Calculated properties

Calculations on an O atom (in C2CoNO3; bonded to N) of reacted Co(CO)3(NO) (split into C2CoNO3 (on Ir) and CO (on Ir)) on bare (111)-oriented iridium surface (at a coverage of 0.98/nm²) with r²SCAN+rVV10 (remark: other products may be lower) yield a r(O-N) of 1.18 Å and a vertical position with respect to the top non-H surface atom prior to adsorption of 3.0 Å.